r2SCAN predicts that the (30$\bar{3}$4) facet of Zr$_5$Sn$_4$ in #193 has a specific surface energy of 1.45 J m⁻².